{"formula": "substitutional Ga on an Si site near the amorphous SiO2/amorphous InGaZnO4 interface", "case": "1.3 Å from interface 1 in a-SiO2, coordinated by 4 O", "xc": "HSE06", "remark": "one site in one model; involves a charge at which the stack's own anions bond to each other; this method missed its lab check", "ε(+1/-1) − E_VBM, a-InGaZnO4 [eV]": 0.85, "E_CBM(a-InGaZnO4) − ε(+1/-1) [eV]": 1.77, "ε(+1/-1) − E_VBM, a-SiO2 [eV]": 1.31, "E_CBM(a-SiO2) − ε(+1/-1) [eV]": 6.16}
{"formula": "substitutional N on an O site near the amorphous Al2O3/amorphous InGaZnO4 interface", "case": "2.6 Å from interface 2 in a-Al2O3, coordinated by 2 Al", "xc": "HISS", "remark": "one site in one model; its depth differs with its charge; the same calculation in HSE06 missed its lab check", "ε(+1/0) − E_VBM, a-InGaZnO4 [eV]": 2.35}
{"formula": "interstitial oxygen near the interface between amorphous HfO2 and the underlying amorphous InGaZnO4", "case": "within amorphous InGaZnO4 at 1.6 Å from interface 1, bonding changes from 1 In + 1 O + 1 Zn at charge 0 to 1 Hf + 1 In + 1 Zn at charge -2", "xc": "TASK", "remark": "one site in one model; includes a wider rearrangement of the stack; not converged with the cell's size; the same calculation in HSE06 missed its lab check", "ε(0/-2) − E_VBM, a-InGaZnO4 [eV]": 1.18}